1. cleavage of the Si-N bond in Si(NH2)F2-NH2 (a Si3N4 model cluster) by aqueous F⁻, associative attack at 1 molar etchant, with 3 more water molecules included explicitly: ωB97M-V/SMD//B3LYP-D4 (remark: this method missed its lab check) electronic energy of the sixth intermediate relative to the separated reactants (adduct) -84.7 kJ/mol, electronic energy of the seventh transition state relative to the separated reactants (Si-N breaks) -67.2 kJ/mol, electronic energy ΔE of the product complex referenced to the free reactants -148.6 kJ mol⁻¹